Calculated properties

the Bethe-Salpeter equation (on r2SCAN's bands) gives vacancy-ordered double perovskite TiCs2Cl6 (gap: G0W0) a BSE binding energy of the lowest singlet exciton of 1.914 eV, an energy spacing from the lowest singlet (S1) to the first bright excitonic state of 413 meV, a total oscillator strength of the first bright excitonic transition of 0.68 per nm³, an oscillator strength f of the lowest-energy bright exciton, maximized over light polarization of 0.7 per nm³ and an E(S1) − E(T1) of 179.4 meV.

the Bethe-Salpeter equation (on r2SCAN's bands) gives KSbCl6 [C2/c] (gap: G0W0) a BSE binding energy of the lowest singlet exciton of 1.632 eV, an offset above S1 of the lowest singlet exciton that is not optically dark of 425 meV and an E(S1) − E(T1) of 254.6 meV.

the Bethe-Salpeter equation (on r2SCAN's bands) predicts that ferroelectric KH2PO4 (gap: G0W0) has a BSE binding energy of the lowest singlet exciton of 1.307 eV, an energy of the first bright exciton relative to the lowest singlet exciton of 291 meV, an offset above S1 of the lowest singlet exciton that is not optically dark of 0.000 meV, a total oscillator strength of the first bright excitonic transition of 0.12 per nm³, an oscillator strength f of the lowest-energy bright exciton, maximized over light polarization of 0.4 per nm³ and an E(S1) − E(T1) of 241.5 meV.

the Bethe-Salpeter equation (on r2SCAN's bands) predicts that dolomite-type BaTiB2O6 (gap: G0W0) has a BSE binding energy of the lowest singlet exciton of 1.160 eV, an energy of the first bright exciton relative to the lowest singlet exciton of 486 meV, an offset above S1 of the lowest singlet exciton that is not optically dark of 486 meV, a total oscillator strength of the first bright excitonic transition of 0.20 per nm³, an oscillator strength f of the lowest-energy bright exciton, maximized over light polarization of 0.3 per nm³ and an E(S1) − E(T1) of 48.3 meV.

the Bethe-Salpeter equation (on r2SCAN's bands) gives ZnKCs2H5 [I4/mcm] a BSE binding energy of the lowest singlet exciton of 0.606 eV, an energy of the first bright exciton relative to the lowest singlet exciton of 0.000 meV, a total oscillator strength of the first bright excitonic transition of 0.27 per nm³ and an oscillator strength f of the lowest-energy bright exciton, maximized over light polarization of 0.8 per nm³.

the Bethe-Salpeter equation (on r2SCAN's bands) predicts that NbGaSr2O6 [Fm-3m] has a BSE binding energy of the lowest singlet exciton of 0.957 eV, an energy of the first bright exciton relative to the lowest singlet exciton of 687 meV and an E(S1) − E(T1) of 246.0 meV.

the Bethe-Salpeter equation (on r2SCAN's bands) predicts that GaGeO6P [P1] has a BSE binding energy of the lowest singlet exciton of 1.186 eV, an energy of the first bright exciton relative to the lowest singlet exciton of 0.000 meV, a total oscillator strength of the first bright excitonic transition of 0.39 per nm³ and an E(S1) − E(T1) of 400.7 meV.

the Bethe-Salpeter equation (on r2SCAN's bands) gives MgLiN [F-43m] a BSE binding energy of the lowest singlet exciton of 0.190 eV, an energy of the first bright exciton relative to the lowest singlet exciton of 0.000 meV and a total oscillator strength of the first bright excitonic transition of 1.51 per nm³.